Calculated properties

(112)-oriented ThNi2Si2 surface [I4/mmm, tetragonal], no spin / DFT-PBE / surface formation energy: 1.7 J m-2
RuH (ruthenium monohydride) [Fm-3m, cubic], (111) surface plane, another cut / r²SCAN+rVV10 / surface formation energy: 2.2 J m-2
(10-14)-oriented Sn4As3 surface [R-3m, rhombohedral] / r²SCAN+rVV10 / surface formation energy: 0.6 J m-2
(211)-oriented CsCl-type HfRh surface / r²SCAN+rVV10 / surface formation energy: 2.1 J m-2
(001)-oriented TbOs2Si2 surface [I4/mmm, tetragonal] / DFT-r2SCAN / surface formation energy: 1.7 J m-2
Zn2NBr [Pna21], (110) surface / r²SCAN+rVV10 / surface formation energy: 0.8 J m-2
(10-14)-oriented BaPbTe2 surface [R-3m, rhombohedral] / r²SCAN+rVV10 / surface formation energy: 0.3 J m-2
(221)-oriented LaIr3 surface [Pm-3m, cubic], another cut / DFT-PBE / surface formation energy: 1.0 J m-2
(110)-oriented Pt3Bi2Se2 surface [I213, cubic], another cut / DFT-r2SCAN / surface formation energy: 0.6 J m-2
(0001)-oriented BaCu2Ga surface [R-3m, rhombohedral], another cut / DFT-r2SCAN / surface formation energy: 0.8 J m-2
BaPdH2 [P4/mmm], (110) surface, another cut / DFT-r2SCAN (remark: perhaps lowered by a distortion) / surface formation energy: 0.6 J m-2
(001)-oriented Hg7In2Te10 surface [P-4m2, tetragonal] / DFT-PBE / surface formation energy: 0.0 J m-2